Simulation summary

Task: estimate the HSE06 result for TiGeO4 [Pmmm].
Answer: computed least direct gap 3.11 eV and computed band gap with spin-orbit coupling 3.11 eV